Computed values

InRhZrMg [F-43m], Sc_Zr, 1 in 16; HSE; ΔE_sub 0.3 eV
Ga4Zn3Sr2Si [P-4m2], neutral V_Zn (5-fold site), 30-atom cell; r²SCAN; mean outward NN displacement Δr around the defect -0.141 angstrom; maximum displacement of a host atom from its unrelaxed position 0.176 angstrom
Au4GeBi2 [P2_1/m], (110) face, 9.0 Å film; HSE (remark: doubtful: it includes the strain energy of another functional's geometry); specific surface energy 0.3 J/m²
cubic potassium copper fluoride; DFT-LDA; density of states N(E) averaged over approximately EF ± 0.4 eV 0.324 states/eV per atom
Al5AsSe4 [Immm]; optB88-vdW; density of states N(E) averaged over approximately EF ± 0.4 eV 0.344 states/eV per atom
Sc4IrCu2Zn [R-3m], neutral Zn vacancy, 32-atom cell, from the pure elements; PET-OMat-S (machine-learned potential); ΔEf 1.3 eV
Bi2Sr2Ba [P-3m1]; RPA@r²SCAN (remark: doubtful: it includes the strain energy of another functional's geometry); heat of formation -1.1 eV/atom
GaPd2MgSr [I-4m2], neutral Sr_i, 25-atom cell, from the pure elements; PET-OMAD-S (machine-learned potential); ΔEf 2.6 eV
RuMgAs [P-62m], (10-10) face, 11.6 Å film; r²SCAN+SOC; workfunction 4.2 eV
Al4Pt3IrCa2 [C222]; r²SCAN+SOC; density of states N(E) averaged over approximately EF ± 0.4 eV 0.378 states/eV per atom
ScSeS [P-1], (100) face, 3.7 Å film; HSE; computed minimum vertical band gap 1.530 eV
Y8PtSe3S4 [R-3m], neutral H interstitial, 32-atom cell, from the pure elements; HSE (remark: doubtful: it includes the strain energy of another functional's geometry); ΔEf -0.3 eV
Sr4CaS5 [I4/mmm], (100) surface, 4.2 Å film; HSE; specific surface energy 0.7 J/m²
Y4PSe2S [P2/m], As_P, 1 in 4; r²SCAN; ΔE_sub 0.4 eV
Zn2Pt3Ti2 [R-3m], (0001) face, 19.9 Å film; r²SCAN+SOC; computed band gap Eg 0.0 eV
PdRh5Se8 [F222], Te_Se (next to 1 Pd and 3 Rh), 1 in 16; GGA-PBEsol; density of states N(E) averaged over approximately EF ± 0.4 eV 0.524 states/eV per atom
Ru2TbP2 [I4/mmm], (100) face, 6.0 Å film; GGA-PBEsol; workfunction 4.1 eV
tetragonal yttrium disilicide; r²SCAN+SOC; heat of formation -0.6 eV/atom
Ni5Nb3Sb5 [C2]; DD-r²SCANH; computed largest eigenvalue gap in the neighborhood of the Fermi level 0.691 eV; computed highest occupied to lowest unoccupied eigenvalue gap 0.691 eV
Sn3Lu5O [Fmmm], neutral V_Lu (site 1 of 3), 36-atom cell, from the pure elements; r²SCAN; ΔEf 1.8 eV
Ni3Pd3Co [Imm2]; r²SCAN; total magnetic moment per atom 0.8 μ_B/atom
RuBa2H6 [Fm-3m], neutral V_Ru, 36-atom cell; r²SCAN+SOC; total spin magnetic moment of the cell 1.962 μB; maximum local spin moment 0.587 μB; maximum magnitude of the site-projected orbital moment 0.339 μB
ordered Ta0.2Nb0.8 [I4/m], (001) face, 4.9 Å film; HSE; density of states N(E) averaged over approximately EF ± 0.2 eV 0.739 states/eV per atom
Hf4MnFe3 [P4/mmm], neutral Hf vacancy (next to 4 Fe and 4 Mn), 32-atom cell; PBEsol+DMFT; largest local d moment surviving at long times in the paramagnet 1.507 μB; largest instantaneous d-electron local moment 2.355 μB
HgCa2O3 [Immm]; GGA-PBEsol; arithmetic mean of the Voigt and Reuss shear moduli 31.80 GPa; isotropic Young's modulus in the Voigt–Reuss–Hill (VRH) scheme 87.55 GPa; ν (Hill average) 0.377; polycrystalline longitudinal sound velocity 4.918 km/s; speed of sound (shear waves, polycrystal) 2.189 km/s; elastic-constant Debye temperature TD 307.2 K
RbKLiAs [P21/m]; WC; effective mass of electrons 0.15 m₀
Ni5Al3 [Pbam], (100) surface, 12.4 Å film; HSE; density of states N(E) averaged over approximately EF ± 0.2 eV 0.369 states/eV per atom
ordered PbGe4Se0.5S1.5Te3 [Cm]; GGA-PBEsol; harmonic mean of the directional hole effective masses 0.105 m₀; alloy formation enthalpy from the Cm parent compounds PbGe4S2Te3 and PbGe4Se2Te3 0.179 meV/atom
Pt3NiCo2Si6 [Pm]; r²SCAN; density ρ 10.01 g cm⁻³; average distance from each atom to its closest neighbor 2.337 angstrom; a 5.801 angstrom; unit cell dimension b 3.311 angstrom; unit-cell parameter c 8.045 angstrom; conventional-cell β 93.19 degrees
MnNi2Zn [Fm-3m], (110) surface, 4.0 Å film; HSE (remark: doubtful); workfunction 4.0 eV
Ti5Si [Cmmm], (100) face, 5.9 Å film; HISS; density of states N(E) averaged over approximately EF ± 0.2 eV 0.518 states/eV per atom
In4Pd4AgZnAu2 [Cm]; BEEF-vdW; volume per atom 18 Å3/atom